According to HSEsol, Mg6SnAl (P4/mmm) has a calculated band gap of 0.00 eV.